Q: What does DFT-r2SCAN give for Sr:ZrO₂, monoclinic P21/c, with Sr on 3.12% of cation sites, compensating V_O on 1.56% and uncompensated V_O on 3.12% of O sites (fully relaxed, single Zr₃₁SrO₆₁ SQS) (remark: not checked against measurements)?
A: The shortest edge of the pseudocubic cell is 5.153 Å, the middle edge of the pseudocubic cell is 5.237 Å and the longest edge of the pseudocubic cell is 5.319 Å.

Task: estimate the DFT-PBEsol result for m-ZrO₂ (space group P21/c) with substitutional Sc at 6.25% of cation sites and Cl at 3.12% of anion sites (fully relaxed, single Zr₃₀Sc₂O₆₂Cl₂ SQS) (remark: not checked against measurements).
Answer: shortest edge of the pseudocubic cell 5.138 Å, middle edge of the pseudocubic cell 5.255 Å and longest edge of the pseudocubic cell 5.260 Å

Task: estimate the r2SCAN+rVV10 result for non-polar orthorhombic (Pbcn) HfO2 with Gd on 6.25% of the cation sites and F on 3.12% of the anion sites (stress-free, one quasi-random Hf30Gd2O62F2 cell) (remark: not checked against measurements).
Answer: shortest edge of the pseudocubic cell 4.953 Å, middle edge of the pseudocubic cell 5.212 Å and longest edge of the pseudocubic cell 5.687 Å

Q: What does DFT-r2SCAN give for the polar Pca2₁ phase of Hf₀.₅Zr₀.₅O₂ with 6.25 cat.% Al and 6.25 cat.% Ta (epitaxially strained to the (001) plane of the polar phase at -2% biaxial strain, in its own lowest-energy orientation, single Hf₁₄Zr₁₄Al₂Ta₂O₆₄ SQS) (remark: not checked against measurements)?
A: The shortest edge of the pseudocubic cell is 4.910 Å, the middle edge of the pseudocubic cell is 5.168 Å and the longest edge of the pseudocubic cell is 5.287 Å.

Q: What does DFT-r2SCAN give for magnesium and tantalum co-doped Hf₀.₅Zr₀.₅O₂, monoclinic P21/c polymorph, 6.25% and 12.5% of cation sites respectively (fully relaxed, single Hf₁₃Zr₁₃Ta₄Mg₂O₆₄ SQS) (remark: not checked against measurements)?
A: The shortest edge of the pseudocubic cell is 5.103 Å, the middle edge of the pseudocubic cell is 5.173 Å and the longest edge of the pseudocubic cell is 5.293 Å.

Q: What does DFT (LDA) give for magnesium and tantalum co-doped HfO₂, monoclinic P21/c polymorph, 3.12% and 6.25% of cation sites respectively (fully relaxed, single Hf₂₉Ta₂MgO₆₄ SQS) (remark: not checked against measurements)?
A: The shortest edge of the pseudocubic cell is 5.036 Å, the middle edge of the pseudocubic cell is 5.130 Å and the longest edge of the pseudocubic cell is 5.206 Å.

Q: What does DFT-PBEsol give for antipolar o-ZrO₂ (Pbca) with 12.5% Ho cation substitution compensated by 3.12% vacancies on the O sublattice (fully relaxed, single Zr₂₈Ho₄O₆₂ SQS) (remark: not checked against measurements)?
A: The shortest edge of the pseudocubic cell is 5.071 Å, the middle edge of the pseudocubic cell is 5.131 Å and the longest edge of the pseudocubic cell is 5.260 Å.

Q: What does DFT-HSE06 give for the tetragonal (P42/nmc) phase of Hf₀.₅Zr₀.₅O₂ with cation-site Y on 6.25% of cation sites and anion-site H on 3.12% of anion sites (fully relaxed, single Hf₁₅Zr₁₅Y₂O₆₂H₂ SQS) (remark: not checked against measurements)?
A: The shortest edge of the pseudocubic cell is 5.078 Å, the middle edge of the pseudocubic cell is 5.087 Å and the longest edge of the pseudocubic cell is 5.190 Å.

Q: What does r2SCAN+rVV10 give for antipolar o-HfO₂ (Pbca) with 6.25% Ca cation substitution compensated by 3.12% vacancies on the O sublattice (epitaxially strained to the (111) plane of the polar phase at +2% biaxial strain, in its own lowest-energy orientation, single Hf₃₀Ca₂O₆₂ SQS) (remark: not checked against measurements)?
A: The shortest edge of the pseudocubic cell is 5.046 Å, the middle edge of the pseudocubic cell is 5.124 Å and the longest edge of the pseudocubic cell is 5.278 Å.

Task: estimate the r2SCAN+rVV10 result for Gd-substituted polar orthorhombic Hf₀.₅Zr₀.₅O₂ with Gd on 12.5% of cation sites and 3.12% of the O sites vacant to compensate it (epitaxially strained to the (001) plane of the polar phase at +2% biaxial strain, in its own lowest-energy orientation, single Hf₁₄Zr₁₄Gd₄O₆₂ SQS) (remark: not checked against measurements).
Answer: shortest edge of the pseudocubic cell 5.030 Å, middle edge of the pseudocubic cell 5.189 Å and longest edge of the pseudocubic cell 5.373 Å

Q: What does DFT-r2SCAN give for polar orthorhombic (Pca21) HfO2 with Y on 12.5% of the cation sites and compensating vacancies on 3.12% of the O sites (clamped to the polar phase's (111) plane at +2% biaxial strain, in its own lowest orientation, one quasi-random Hf28Y4O62 cell) (remark: not checked against measurements)?
A: The shortest edge of the pseudocubic cell is 5.119 Å, the middle edge of the pseudocubic cell is 5.147 Å and the longest edge of the pseudocubic cell is 5.292 Å.

Q: What does DFT-PBEsol give for antipolar orthorhombic (Pbca) ZrO2 with Ga on 6.25% of the cation sites and compensating vacancies on 1.56% of the O sites (clamped to the polar phase's (001) plane at 0% biaxial strain, in its own lowest orientation, one quasi-random Zr30Ga2O63 cell) (remark: not checked against measurements)?
A: The shortest edge of the pseudocubic cell is 5.016 Å, the middle edge of the pseudocubic cell is 5.041 Å and the longest edge of the pseudocubic cell is 5.247 Å.

Task: estimate the DFT-PBEsol result for antipolar o-Hf₀.₅Zr₀.₅O₂ (Pbca) with 6.25% Er cation substitution compensated by 1.56% vacancies on the O sublattice (epitaxially strained to the (001) plane of the polar phase at +2% biaxial strain, in its own lowest-energy orientation, single Hf₁₅Zr₁₅Er₂O₆₃ SQS) (remark: not checked against measurements).
Answer: shortest edge of the pseudocubic cell 4.946 Å, middle edge of the pseudocubic cell 5.150 Å and longest edge of the pseudocubic cell 5.357 Å

Q: What does DFT (LDA) give for P42/nmc tetragonal Hf₀.₂₅Zr₀.₇₅O₂, Sr on 6.25% of cation sites, compensating O vacancies on 3.12% of O sites (fully relaxed, single Zr₂₃Hf₇Sr₂O₆₂ SQS) (remark: not checked against measurements; the tetragonal cell is distorted, and is tetragonal only on average; nearer to cubic than to tetragonal)?
A: The shortest edge of the pseudocubic cell is 5.074 Å, the middle edge of the pseudocubic cell is 5.080 Å and the longest edge of the pseudocubic cell is 5.093 Å.

Q: What does DFT-HSE06 give for germanium and tin co-doped ZrO₂, monoclinic P21/c polymorph, 3.12% and 3.12% of cation sites respectively (fully relaxed, single Zr₃₀GeSnO₆₄ SQS) (remark: not checked against measurements)?
A: The shortest edge of the pseudocubic cell is 5.140 Å, the middle edge of the pseudocubic cell is 5.161 Å and the longest edge of the pseudocubic cell is 5.349 Å.

Task: estimate the DFT (LDA) result for monoclinic (P21/c) HfO2 with La on 3.12% of the cation sites and V on 3.12% of the cation sites (stress-free, one quasi-random Hf30LaVO64 cell) (remark: not checked against measurements).
Answer: shortest edge of the pseudocubic cell 5.057 Å, middle edge of the pseudocubic cell 5.152 Å and longest edge of the pseudocubic cell 5.208 Å

Q: What does DFT-r2SCAN give for antipolar orthorhombic (Pbca) Hf0.5Zr0.5O2 with Sc on 3.12% of the cation sites and F on 1.56% of the anion sites (stress-free, one quasi-random Zr16Hf15ScO63F cell) (remark: not checked against measurements)?
A: The shortest edge of the pseudocubic cell is 5.026 Å, the middle edge of the pseudocubic cell is 5.083 Å and the longest edge of the pseudocubic cell is 5.248 Å.

Task: estimate the DFT-PBEsol result for non-polar orthorhombic (Pbcn) HfO2 with Ca on 6.25% of the cation sites and W on 6.25% of the cation sites (stress-free, one quasi-random Hf28Ca2W2O64 cell) (remark: not checked against measurements).
Answer: shortest edge of the pseudocubic cell 4.910 Å, middle edge of the pseudocubic cell 5.208 Å and longest edge of the pseudocubic cell 5.726 Å

Q: What does DFT (LDA) give for tetragonal ZrO₂ (P42/nmc) with cation sites 3.12% occupied by Mg and O sites 1.56% vacant for compensation and 1.56% vacant uncompensated (fully relaxed, single Zr₃₁MgO₆₂ SQS) (remark: not checked against measurements)?
A: The shortest edge of the pseudocubic cell is 5.026 Å, the middle edge of the pseudocubic cell is 5.026 Å and the longest edge of the pseudocubic cell is 5.098 Å.